Calculated properties

HfNiPtGa in F-43m
functional: r²SCAN
DOS at EF: 0.57 per eV per atom